Calculated properties

| compound | space group | theory | result |
|---|---|---|---|
| Al1 La5 | Cmmm | r2SCAN | avg. Bader charge (La) 0.30 e; avg. Bader charge (Al) -1.51 e |
| Br1 Cl1 Ra1 | Pnma | r2SCAN+rVV10 | avg. Bader charge (Ra) 1.63 e; avg. Bader charge (Br) -0.80 e; avg. Bader charge (Cl) -0.83 e |
| Re2 Tb1 | P63/mmc | r2SCAN | avg. Bader charge (Tb) 1.47 e; avg. Bader charge (Re) -0.73 e |
| Mo4 Nb2 Ta1 W2 | C2/m | r2SCAN | avg. Bader charge (Ta) 0.35 e; avg. Bader charge (Nb) 0.43 e; avg. Bader charge (W) -0.32 e; avg. Bader charge (Mo) -0.14 e |
| Cl5 Cs1 Cu1 Tl2 | I422 | r2SCAN+U+rVV10 | avg. Bader charge (Cs) 0.87 e; avg. Bader charge (Tl) 0.77 e; avg. Bader charge (Cu) 0.95 e; avg. Bader charge (Cl) -0.67 e |
| Be17 Zr2 | R-3m | r2SCAN | avg. Bader charge (Zr) 1.38 e |
| Sb5O6(PO4) | P212121 | r2SCAN | avg. Bader charge (Sb) 2.00 e; avg. Bader charge (P) 3.86 e; avg. Bader charge (O) -1.38 e |
| Mg1 Rh2 W1 | P4/mmm | r2SCAN | avg. Bader charge (Mg) 1.57 e; avg. Bader charge (W) 0.85 e; avg. Bader charge (Rh) -1.21 e |
| Ta2Co3Au2 | R-3m | r2SCAN | avg. Bader charge (Ta) 1.28 e; avg. Bader charge (Co) -0.40 e; avg. Bader charge (Au) -0.68 e |
| Ba2HgS3 | Pnma | r2SCAN+rVV10 | avg. Bader charge (Ba) 1.48 e; avg. Bader charge (Hg) 0.42 e; avg. Bader charge (S) -1.13 e |
| Sr5Cd4In | P4/mmm | r2SCAN | avg. Bader charge (Sr) 1.26 e; avg. Bader charge (Cd) -1.24 e; avg. Bader charge (In) -1.36 e |
| C10 Cs1 | Im-3 | r2SCAN | avg. Bader charge (Cs) 0.81 e; avg. Bader charge (C) -0.08 e |
| Mg1 Ni1 Si1 | Pnma | r2SCAN | avg. Bader charge (Mg) 1.62 e; avg. Bader charge (Ni) -0.95 e; avg. Bader charge (Si) -0.67 e |
| Ag2 F7 Hf1 | C2/c | r2SCAN | avg. Bader charge (Ag) 1.09 e; avg. Bader charge (Hf) 2.92 e; avg. Bader charge (F) -0.73 e |
| La3Mn2Ga9 | Immm | r2SCAN | avg. Bader charge (La) 1.34 e; avg. Bader charge (Mn) 0.30 e; avg. Bader charge (Ga) -0.52 e |
| La1 Sn2 | Cmmm | r2SCAN | avg. Bader charge (La) 1.35 e; avg. Bader charge (Sn) -0.68 e |
| Ga1 Nb5 Ta2 | I4/mmm | r2SCAN | avg. Bader charge (Ta) -0.09 e; avg. Bader charge (Nb) 0.20 e; avg. Bader charge (Ga) -0.81 e |
| Cd1 Na2 S4 Sn1 | I-4 | r2SCAN+rVV10 | avg. Bader charge (Na) 0.86 e; avg. Bader charge (Cd) 0.93 e; avg. Bader charge (Sn) 1.62 e; avg. Bader charge (S) -1.07 e |
| Ce1 O2 Te1 Y1 | I4mm | r2SCAN | avg. Bader charge (Ce) 1.98 e; avg. Bader charge (Y) 2.14 e; avg. Bader charge (O) -1.39 e; avg. Bader charge (Te) -1.34 e |
| As4 Rh4 Zr3 | Pm | r2SCAN | avg. Bader charge (Zr) 1.66 e; avg. Bader charge (Rh) -0.62 e; avg. Bader charge (As) -0.63 e |
| Cl5 F1 Tl2 V1 | I4mm | r2SCAN+U+rVV10 | avg. Bader charge (Tl) 0.80 e; avg. Bader charge (V) 2.04 e; avg. Bader charge (Cl) -0.60 e; avg. Bader charge (F) -0.62 e |
| Cs2 F7 Ni2 Tl1 | I4/mmm | r2SCAN+U | avg. Bader charge (Cs) 0.90 e; avg. Bader charge (Tl) 0.89 e; avg. Bader charge (Ni) 1.49 e; avg. Bader charge (F) -0.81 e |
| Ca3ZrPd4 | P4/mmm | r2SCAN | avg. Bader charge (Ca) 1.33 e; avg. Bader charge (Zr) 1.65 e; avg. Bader charge (Pd) -1.41 e |
| Mo4 Nb5 Ta2 | C2/m | r2SCAN | avg. Bader charge (Ta) 0.39 e; avg. Bader charge (Nb) 0.35 e; avg. Bader charge (Mo) -0.63 e |
| Ag1 Cl6 Hg2 Na1 | C2/c | r2SCAN+rVV10 | avg. Bader charge (Na) 0.89 e; avg. Bader charge (Ag) 0.65 e; avg. Bader charge (Hg) 0.92 e; avg. Bader charge (Cl) -0.56 e |
| Co1 Cr1 Se2 | Pmm2 | r2SCAN+rVV10 | avg. Bader charge (Co) 0.43 e; avg. Bader charge (Cr) 1.03 e; avg. Bader charge (Se) -0.73 e |
| KSrSmBr6 | P-31c | r2SCAN+rVV10 | avg. Bader charge (K) 0.86 e; avg. Bader charge (Sr) 1.59 e; avg. Bader charge (Sm) 2.04 e; avg. Bader charge (Br) -0.75 e |
| Au2 Pb1 Rb2 | C2/c | r2SCAN | avg. Bader charge (Rb) 0.73 e; avg. Bader charge (Au) -0.75 e; avg. Bader charge (Pb) 0.03 e |
| La4 Sc1 Zn5 | P4/mmm | r2SCAN | avg. Bader charge (La) 1.08 e; avg. Bader charge (Sc) 1.40 e; avg. Bader charge (Zn) -1.15 e |
| Ca1 S6 Y4 | Cmcm | r2SCAN | avg. Bader charge (Ca) 1.56 e; avg. Bader charge (Y) 1.88 e; avg. Bader charge (S) -1.51 e |
| Cs1 Cu2 Se4 Ta1 | Ama2 | r2SCAN+rVV10 | avg. Bader charge (Cs) 0.82 e; avg. Bader charge (Cu) 0.34 e; avg. Bader charge (Ta) 1.72 e; avg. Bader charge (Se) -0.81 e |
| Al3 Hf3 Pd1 Si2 | P-62m | r2SCAN | avg. Bader charge (Hf) 1.37 e; avg. Bader charge (Pd) -3.21 e; avg. Bader charge (Al) 1.43 e; avg. Bader charge (Si) -2.60 e |